Calculated properties

GGA-PBE gives Pb2Pd (space group I4/mcm) ((001) biaxial strain, ε = +3%) an electronic density of states near the Fermi level (within about 0.2 eV) of 0.555 states/eV per atom, an E(ε) − E(0) of 13.43 meV/atom and an average in-plane normal stress (+ tensile, − compressive) of 2.844 GPa.
LDA gives Co3Nb3Ge2Si (space group P-62m) ((10-10) biaxial strain, ε = -3%) an electronic density of states near the Fermi level (within about 0.2 eV) of 0.858 states/eV per atom and a largest atomic spin magnetic moment of 0.000 Bohr magnetons.
GGA-PBE gives a sheet of NiSe (+1% biaxial strain in its plane) an electronic density of states near the Fermi level (within about 0.2 eV) of 1.219 states/eV per atom.
r²SCAN gives Ga2TeS (space group R-3m) an electronic density of states near the Fermi level (within about 0.2 eV) of 0.424 states/eV per atom and an average Fermi velocity of 8.394 10⁵ m/s.
MS2 predicts that Cr2YB6 (space group Immm) has an electronic density of states near the Fermi level (within about 0.2 eV) of 0.435 states/eV per atom.
GGA-PBEsol gives BaVSe3 (space group P63/mmc) (no spin) an electronic density of states near the Fermi level (within about 0.2 eV) of 0.895 states/eV per atom and an energy relative to the ferromagnetically initialized configuration of 68.42 meV per V atom.
GGA-PBEsol predicts that AlLa3 (space group Pm-3m) (remark: doubtful) has an electronic density of states near the Fermi level (within about 0.2 eV) of 1.232 states/eV per atom and an average Fermi velocity of 3.149 10⁵ m/s.
SCAN predicts that Ni2Ge (space group P63/mmc) has an electronic density of states near the Fermi level (within about 0.2 eV) of 0.571 states/eV per atom.
LDA gives Ge2V2Te5 (space group P-3m1) an electronic density of states near the Fermi level (within about 0.2 eV) of 0.821 states/eV per atom, a spin polarization near the Fermi level of 95.69 % and a largest atomic spin magnetic moment of 2.436 Bohr magnetons.
SCAN predicts that B2 ScMg (space group Pm-3m) has an electronic density of states near the Fermi level (within about 0.2 eV) of 1.087 states/eV per atom and an average Fermi velocity of 3.648 10⁵ m/s.
MS2 gives Cu3Ir3V2 (space group P-4m2) (20 GPa) an electronic density of states near the Fermi level (within about 0.2 eV) of 0.886 states/eV per atom.
GGA-PBEsol predicts that In2Ni2AgAu (space group P-6m2) (remark: doubtful) has an electronic density of states near the Fermi level (within about 0.2 eV) of 0.538 states/eV per atom.
GGA-PBEsol predicts that NiPdGe2 (space group Pmn21) (+1.2% [010] uniaxial strain) has an electronic density of states near the Fermi level (within about 0.2 eV) of 0.310 states/eV per atom and a longitudinal stress in uniaxial tension (+) or compression (−) of 1.260 GPa.
rev-vdW-DF2 predicts that TaMoSe2Te2 (space group P-6m2) has an electronic density of states near the Fermi level (within about 0.2 eV) of 0.801 states/eV per atom.
PBE+D3(BJ) gives cadmium tin phosphide (space group P3m1) (+1% [11-20] uniaxial strain) an electronic density of states near the Fermi level (within about 0.2 eV) of 0.140 states/eV per atom.
r²SCAN predicts that 2H-elemental silver ((0001) biaxial strain, ε∥ = -3%, ε⊥ = 0) (remark: doubtful) has an electronic density of states near the Fermi level (within about 0.2 eV) of 0.271 states/eV per atom and an E(ε) − E(0) of 26.64 meV/atom.
GGA-PBEsol predicts that Fe6GaSn (space group P4/mmm) (+2.25% shear strain between [100] and [001]) has an electronic density of states near the Fermi level (within about 0.2 eV) of 0.537 states/eV per atom, a spin polarization near the Fermi level of -66.65 %, a largest atomic spin magnetic moment of 2.320 Bohr magnetons, an E(ε) − E(0) of 2.460 meV/atom and a shear stress of 2.828 GPa.
AM05 gives Na2Mg3P2S (space group P4/mmm) (constrained to the Mg3Ag2P2S lattice) an electronic density of states near the Fermi level (within about 0.2 eV) of 0.229 states/eV per atom.
PW91 predicts that FeNi3 (space group Pmmn) has an electronic density of states near the Fermi level (within about 0.2 eV) of 0.850 states/eV per atom, a spin polarization near the Fermi level of -62.78 % and a largest atomic spin magnetic moment of 2.736 Bohr magnetons. In the lab, FeNi3 (phase not stated) shows an ordered moment of 2.91 μB (for Fe).
r²SCAN gives Cd2AsI (space group P3m1) (on the lattice of Hg2AsI) an electronic density of states near the Fermi level (within about 0.2 eV) of 0.128 states/eV per atom.
BLYP gives MgPd (space group Pm-3m) (on the lattice of MgAu) an electronic density of states near the Fermi level (within about 0.2 eV) of 0.447 states/eV per atom and an average Fermi velocity of 8.700 10⁵ m/s.
MS2 gives Ni2Ir2SiGe (space group P3m1) an electronic density of states near the Fermi level (within about 0.2 eV) of 0.646 states/eV per atom.
PBE+D3(BJ) predicts that Pt3TeSe5 (space group Cm) ((010) biaxial strain, ε∥ = +1.6%, ε⊥ = 0) has an electronic density of states near the Fermi level (within about 0.2 eV) of 0.284 states/eV per atom, an E(ε) − E(0) of 5.145 meV/atom and an average in-plane normal stress (+ tensile, − compressive) of 2.422 GPa.
vdW-DF-cx gives CoMnB8 (space group P2/m) ((001) biaxial strain, ε = +3%) an electronic density of states near the Fermi level (within about 0.2 eV) of 0.435 states/eV per atom, a spin polarization near the Fermi level of -3.20 % and a largest atomic spin magnetic moment of 0.538 Bohr magnetons.